{"compound": "an isolated pair of neutral Al and Ir atoms", "system": "lowest electronic state found, relative to the separate atoms", "method": "scalar-relativistic LDA", "remark": "not checked against measurements", "interaction energy ΔE_int at 0.25 Å [eV]": 9375.1, "interaction energy ΔE_int at 0.3 Å [eV]": 5982.5, "interaction energy ΔE_int at 0.35 Å [eV]": 4013.5, "interaction energy ΔE_int at 0.4 Å [eV]": 2795.9, "interaction energy ΔE_int at 0.45 Å [eV]": 1990.1, "interaction energy ΔE_int at 0.5 Å [eV]": 1437.9}
{"compound": "amorphous HfO2 with 6.7 OH/nm²", "system": "reaction O-H* + MoCl5 → O-MoCl4* + HCl, in-plane cell area 1.19 nm²", "method": "ωB97M-V//r²SCAN+rVV10", "remark": "r2SCAN+rVV10 missed its lab check on barriers; includes a rearrangement of the surface; one patch of a glass that a learned potential made; the saddle may be that of another motion", "activation barrier from the adsorbed state [eV]": 0.88}
{"compound": "SiH4 adsorbed on α-quartz SiO2(0001) with 9.7 geminal silanols per nm²", "system": "coverage 0.70 per nm², intact", "method": "RPBE-D3//r²SCAN+rVV10", "remark": "the same calculation in r2SCAN+rVV10 missed its lab check", "adsorbate binding energy E_b (more negative = stronger binding) [eV]": -0.18}
{"compound": "[GeF5(H2O)]⁻(aq)", "system": "oct., spin mult. 1", "method": "B3LYP-D4/C-PCM with 12 explicit outer waters", "average Ge–F bond length [Å]": 1.822, "mean germanium–oxygen distance for inner-sphere water ligands [Å]": 1.939, "n_HB donated to outer-shell waters": 2, "number of hydrogen bonds donated to the solute by outer-shell water molecules": 5}
{"compound": "Rh(OH) + F⁻ channel of DEA to gaseous RhF(OH)", "method": "ωB97M-V//ωB97X-D3(BJ)", "remark": "not checked against measurements", "thermodynamic energy threshold E_thr at 0 K [eV]": 0.98}
{"compound": "clean (001) face of TiSi2 in the C54 structure", "system": "surface Ti atom (bonded to 8 Si, and to F of the adsorbate; level with the adsorbate-free surface's top heavy atom) beside intact adsorbed CHF3, areal coverage of 0.64 per square nanometer", "method": "r²SCAN ΔSCF on r²SCAN+rVV10 geometries", "remark": "its lab check passed, but had no case like this; the thin slab distorts; the surface is metastable, as it has a lower form", "E_B(Ti 2p3/2) − E_B(substrate Ti 2p3/2) [eV]": 0.56, "initial-state contribution to the substrate-referenced titanium 2p3/2 binding-energy shift [eV]": 0.94, "final-state (screening) contribution to the Ti 2p3/2 binding energy shift from the substrate line [eV]": -0.38}
{"compound": "polar o-HfO2 with 6.25% of the cations replaced by Al and 1.56% of the O sites left vacant as compensation", "system": "(111) layer under equibiaxial strain of -2%, one Hf30Al2O63 special quasi-random cell, domain-wall-free switching with interchange of spacer and polar sublayers", "method": "LDA", "remark": "not checked against measurements; the polar phase is strongly distorted; the saddle didn't fully converge", "switching barrier E_b [meV per formula unit]": 31.3}
{"compound": "MgCl2 (10-14) surface", "system": "ligand transfer Cl* + Hacac → acac* + HCl, which hands acac to a top Mg atom (originally bonded to 5 Cl), 1.56 nm² slab cell", "method": "r²SCAN+rVV10", "remark": "not checked against measurements", "E_ads of the reactant prior to reaction (more negative = stronger binding) [eV]": -1.31, "reaction energy from the separated reactants to the separated products [eV]": -0.13, "reaction energy with products still adsorbed, relative to the separated reactants [eV]": 0.19}
{"compound": "clean Rh(111)", "system": "reaction F* + BF2* → BF3 (ligand's removal by a reducing agent's fragment; following BF3 → BF2* + F*; the grafted B is bonded to two Rh of the surface), in-plane supercell area 0.99 nm²", "method": "RPBE//r²SCAN+rVV10", "remark": "not checked against measurements; its electronic state is in doubt; r2SCAN+rVV10's magnetism here may be an artefact", "reaction energy including product desorption [eV]": -1.54, "reaction energy with products still adsorbed [eV]": -1.30, "energy cost of desorbing the gaseous product from the surface [eV]": -0.25}
{"compound": "As substituting for Si at the Σ5 (310)[001] symmetric tilt grain boundary in fluorite NiSi2", "system": "one solute atom per 0.92 nm²", "method": "r2SCAN", "remark": "not checked against measurements", "E_seg,min (from a substitutional site in bulk NiSi2, negative if bound) [eV]": -0.65}
{"compound": "aqueous [Pt(OH)6]²⁻", "system": "octahedral, singlet", "method": "B3LYP-D4/C-PCM with no outer waters", "harmonic frequency of the highest-energy normal mode [cm-1]": 3770}
{"compound": "one manganese atom on an unsupported 1H-MoTe2 monolayer with a pair of tellurium vacancies stacked directly above one another in the two faces", "method": "RPBE on r²SCAN+rVV10 geometries", "remark": "the same calculation in r2SCAN+rVV10 missed its lab check", "E_bind at the most favourable binding site, free-atom reference, positive when bound [eV]": 2.38, "energy of the transition state for crossing the sheet, with the free atom as zero [eV]": -1.40, "relative energy of the deepest site (zero: adatom on pristine sheet) [eV]": -2.20, "energy relative to an adatom on the pristine sheet at the transition state for passing through [eV]": -1.23}
{"compound": "reaction SiH2Cl* → SiHCl* + H* on Si-terminated ZrSi2(021) (axes c < a < b)", "method": "rev-vdW-DF2", "remark": "not checked against measurements", "reaction energy E_rxn, non-interacting separate adsorbates [eV]": -0.28}
{"compound": "non-crystalline Si3N4 with 4.3 surface NH2 and 4.3 surface NH per square nanometer", "system": "reaction C4H11N* → C4H8 + H2N* + H* at a full inhibitor layer of butylamine (bound by BuNH2 → C4H11N*; 1.7 per nm²), in-plane cell area 1.16 nm²", "method": "rev-vdW-DF2//r²SCAN+rVV10", "remark": "r2SCAN+rVV10 missed its lab check on layers' densities and losses; its edge-sharing tetrahedra may be unusually reactive; one patch of a glass that a learned potential made; other bonds change too; the slab has a lower form", "largest barrier from a minimum on the path itself [eV]": 1.54, "reaction energy for desorption of the gaseous product [eV]": 0.44}
{"compound": "aqueous cleavage of the Si-O bond of Si(OSiH3)F2-OSiH3 (a cluster model of SiO2) by water (helped by acetic acid)", "system": "3 extra explicit H2O, [etchant] = 1 M, associative pathway", "method": "B3LYP-D4/C-PCM", "remark": "this method missed its lab check", "rise in G at 25 °C evaluated between the same two points as the ωB97M-V barrier [kJ/mol]": 40.1}
{"compound": "polar dissociation of an isolated IrO2Cl molecule to IrO2⁺ and Cl⁻ by electron impact", "method": "ωB97M-V//ωB97X-D3(BJ)", "remark": "not checked against measurements", "thermodynamic energy threshold E_thr at 0 K [eV]": 10.38}
{"compound": "B3 aluminum antimonide", "system": "Te substituting for Sb, +1 charge state, excluding phonon scattering by free carriers", "method": "r²SCAN + T-matrix and Boltzmann transport", "remark": "this method missed its lab check on dopants that give free carriers; the defect's scattering is probably a little low", "k_L (300 K, defect conc. 1e17 cm⁻³) [W/(m·K)]": 62.8, "phonon thermal conductivity at room temperature and a defect density of 1 × 10¹⁸ cm⁻³ [W/(m·K)]": 62.7, "lattice thermal conductivity (LTC) with 1 × 10^19 defects/cm^3 at room temperature [W/(m·K)]": 61.6, "κ_ph (T = 300 K, N_def = 1 × 10²⁰ cm⁻³) [W/(m·K)]": 54.0, "lattice thermal conductivity (LTC) with 1 × 10^21 defects/cm^3 at room temperature [W/(m·K)]": 32.8}
{"compound": "CO adsorbed on Si-terminated TaSi2(10-12)", "method": "rev-vdW-DF2", "remark": "this method missed its lab check", "adsorption energy ΔE_ads (exothermic negative) [eV]": -1.42, "formation energy referenced to gas-phase CH4, H2O and H2 [eV]": 1.33}
{"compound": "the third transition state in the aqueous cleavage of the Si-N bond of SiF3-NHSiH3 (a cluster model of silicon nitride) by NH3", "system": "3 further explicit waters, etchant at 1 mol/L, associative path; at this point: Si-N forms", "method": "ωB97M-V/SMD//B3LYP-D4", "WBI(Si–N_leaving)": 0.50, "net atomic charge of the silicon centre from intrinsic atomic orbitals [e]": 1.98, "q_IAO(leaving N) [e]": -0.96, "Wiberg bond index of the forming Si–N bond": 0.07}
{"compound": "α-PbO2-type TiO2 supercell (12 formula units) containing 2 Gd on the Ti sublattice and 1 oxygen vacancy", "system": "most favorable arrangement found, P1 symmetry, no external stress", "method": "HSE06 on r²SCAN+rVV10 geometries", "remark": "not checked against measurements; the α-PbO2-type cell is partly reconstructed; the α-PbO2-type cell's phonons weren't tested; 4f levels left out", "computed bandgap [eV]": 4.3}
{"compound": "gas-phase dissociation ZrCpH → ZrCp + H", "method": "ωB97M-V//ωB97X-D3(BJ)", "remark": "not checked against measurements; a ground state's spin is unsure", "bond dissociation energy at 0 K [eV]": 3.25}
{"compound": "amorphous InGaZnO4 quenched at 270 K/ps", "system": "O atom (bonded to 1 In and 2 Zn at 1.87 to 2.05 Å), no defects, quench #6", "method": "LAK on r²SCAN geometries", "remark": "such values missed their lab check; a learned potential made the glass", "NQCC C_Q for ¹⁷O [MHz]": 3.52}
{"compound": "the gas-phase reaction Ga(iPr)3 → GaH(iPr)2 + propene", "method": "transition-state theory on CCSD(T)//PBE0-D3(BJ)", "remark": "not checked against measurements", "log10(k∞/s⁻¹) at 200 °C": -2.3, "log10(k∞/s⁻¹) at 300 °C": 0.4, "log10(k∞/s⁻¹) at 400 °C": 2.4}
{"compound": "Ti atom occupying an Nb site in amorphous NbN", "system": "site-averaged", "method": "r2SCAN", "remark": "not checked against measurements; a learned potential made the glass; sites were chosen for an easy hop of the host's atom", "attractive interaction energy with a neighbouring Nb vacancy (negative if repulsive) [eV]": 0.01, "migration energy for exchange with a neighbouring Nb vacancy [eV]": 1.04, "vacancy-hop activation energy relative to Nb self-diffusion (migration barrier difference minus binding energy) [eV]": -0.39}